Simulation summary

Ag_i in monoclinic ScAl7N8 in No. 8 (chemically ordered alloy) was studied in r2SCAN with HSE06 band edges (remark: a lower state may be missing; a further charge may be stable; a charge may not be stable; the carriers may be the host's own), where its highest stable charge state equals 3 e.
The Zn_In-H_i associate in c-In2O3 (In site in a shell of 6 O, mean radius 2.19 Å, charge states +1 and 0 with net moments of 1 μB and 0 μB respectively, the 0 state being metastable) was studied in DFT (r2SCAN) (remark: the host also self-traps holes; such energies were too low in their lab check), where its vertical photoionization energy for hole emission from charge state +1 equals 0.65 eV.
the cleavage of the Si–O bond in Si(CH2CH2CF3)(CH3)2-OSiH3 (a model cluster for a silylated oxide or low-k dielectric) by aqueous HF2⁻ (3 extra explicit H2O, [etchant] = 1 M, associative pathway) was studied in PBE0-D3(BJ)/SMD//B3LYP-D4 (remark: this method missed its lab check), where its Gibbs free energy of activation ΔG‡ at 25 °C for the greatest climb from the reactants or any previously reached minimum equals 93.3 kJ/mol and its common logarithm of the transition-state theory (TST) rate per bond per second in 1 molar etchant at 25 °C equals -3.6.
Os on Ga's site in wurtzite GaN in P63mc (in its lowest form at each charge) was studied in HSEsol (remark: not checked against measurements), where its lowest principal value of the force dipole tensor at defect charge q = +2, Fermi level at the top of the valence band (positive when it dilates the crystal) equals 0.4 eV, its middle eigenvalue of the elastic dipole tensor, charge state +2, EF at the valence band maximum (positive for lattice expansion) equals 8.9 eV and its elastic dipole tensor, max. principal value (q = +2, EF at VBM, > 0 for expansion) equals 9.7 eV.
Ti_Os in cubic OsAl in No. 221 was studied in DFT (r2SCAN), where its q_Bader(Ti) equals 1.26 e, its local magnetic moment on Ti equals 0 μB, its trace of the relaxation volume tensor equals 4.4 Å3, its minimum Ti-Al distance equals 2.71 Å and its minimum Ti-Os distance equals 2.91 Å.
Within DFT (r2SCAN), an extra Nb atom in amorphous Ir45Ta55 (relaxed from the largest voids, mean over sites) (remark: this method missed its lab check; a learned potential made the glass; single hops understate the barrier to diffusion) is found to have a lowest barrier for a single hop of 1.91 eV.
Within LAK with a full core hole on r2SCAN geometries, an O atom (neighbours Ga at 1.81 Å (which has 4 O), Zn at 1.96 Å (5 O), In at 2.11 Å (6 O)) in amorphous oxide with a metal composition of In:Ga:Zn = 1:3:6 (pristine structure from quench run 6, 1 eV line broadening, absolute energy scale set by the measured peak of ZnO) (remark: such values missed their lab check; a learned potential made the glass) is found to have an E_onset (O K-edge, σ = 0.25 Mb) of 532.11 eV, a spectral centroid Ec of the oxygen K-edge absorption in the range 528 to 548 eV of 538.33 eV, a 1st peak energy in O K-XANES (of 3 peaks) of 534.7 eV, an energy of the 2nd of 3 maxima in the oxygen K-edge X-ray absorption spectrum of 539.6 eV and an energy of the 3rd of 3 absorption maxima at the oxygen K edge of 544.9 eV.
Within DFT (r2SCAN), the Ca_Al-H_i associate in AlN (M_tot = 0 μ_B at q = 0, M_tot = 1 μ_B at q = -1, metastable state at q = -1) (remark: one charge is never the lowest (negative U); such energies were too low in their lab check) is found to have a vertical excitation energy from the defect level to the CBM, initial charge state -1 of 3.52 eV and a vertical emission energy for recombination of a valence band hole with the defect in charge state -1 of 1.38 eV.
Within RPBE on rescaled r2SCAN geometries, one F atom captured by the V monovacancy in trigonal V2N in No. 162 (F with 3 V and 1 N neighbors, incl. V vacancy formation, μ_F from HF with H2 as product, μ_V from pure V) (remark: not checked against measurements) is found to have an E_sol (no ZPE) of 3.29 eV and a ZPE-corrected solution energy (ZPE from r2SCAN) of 3.24 eV.
Within DFT (r2SCAN), Ru_i in 4H-SiC in No. 186 (M_tot = 1 μ_B at q = +1, M_tot = 0 μ_B at q = 0, metastable state at q = 0) (remark: one charge is never the lowest (negative U); this method missed its lab check) is found to have a transition level ε(+/0) measured from the VBM of 2.18 eV and a donor ionization energy (+/0) of 0.43 eV.
Within DFT (r2SCAN), BaF2 in Fm-3m (fluorite-type structure, in shear on (111) along [11-2], other stresses relaxed) (remark: past the peak, where the crystal may have given way; past the first instability in r2SCAN) is found to have an E_strain at shear strain γ = 35.9% of 212.0 meV atom⁻¹.
Within DFT (r2SCAN), oxygen vacancy near the HfO2/Si(001) interface (6.5 Å into the amorphous HfO2 from interface 1, the upper (001) face of Si against HfO2, total charge +2, reaction: H in the O vacancy + H on a nearby anion → the vacancy + H2) (remark: one path at one site in one model; the end was held apart, and is no minimum; the H2 is bound to the site; a doubtful saddle; no saddle lies above both ends; not checked against measurements) is found to have a reverse activation energy of 0.00 eV.